First-principles data

| crystal | symmetry | method | result |
|---|---|---|---|
| C18H12CuN6S4 | P-1, no. 2 | r2SCAN+rVV10 | CBM effective mass 20.00 m0 |
| Na5 P3 Si1 | P2_1/c, no. 14 | DFT-r2SCAN | G 18.9 GPa; E 47.7 GPa; Poisson's ratio 0.26; density 2.09 g/cc; bulk modulus (K) 32.9 GPa; universal anisotropic index 0.61 |
| Ag1 Ba2 Hf1 Se5 | Cmc2_1, no. 36 | r2SCAN+rVV10 | maximum ρλ over the transport axes 427 ×10⁻¹⁶ Ω m² |
| Cd1 O2 Zn1 | R3m, no. 160 | DFT-r2SCAN | E_hull 100 meV atom⁻¹; cohesive energy per atom 3.40 eV atom⁻¹; density 6.27 g/cc |